First-principles data

elemental silicon (Si) (space group Fd-3m, cubic), ordered alloy with Se substituting for 1 of 16 Si atoms, cell formula Si$_{15}$Se, SG F-43m, charge 0, tensile axis [111], other σ$_{ij}$ = 0; r2SCAN (remark: the structure may change to another form before the highest stress); transverse strain (along [1-10], at 4.4% tensile strain): -1.3 %; transverse strain (along [1-10], at 4.7% tensile strain): -1.3 %; transverse strain (along [1-10], at 5% tensile strain): -1.4 %; transverse strain (along [1-10], at 7.5% tensile strain): -1.7 %; transverse strain (along [1-10], at 10% tensile strain): -2.0 %; transverse strain (along [1-10], at 12.5% tensile strain): -2.3 %
AlN (space group P63mc), wurtzite structure, under a constant hydrostatic tension of 2 GPa, in tension along [2-1-10], other stresses relaxed, stress and strain counted from the hydrostatic state; r2SCAN; transverse strain (perpendicular to the load and to [0001], at 15% tensile strain): -5.0 %; transverse strain (perpendicular to the load and to [0001], at 17.5% tensile strain): -6.0 %; transverse strain (perpendicular to the load and to [0001], at 18.2% tensile strain): -6.3 %; transverse strain (perpendicular to the load and to [0001], at 18.8% tensile strain): -6.4 %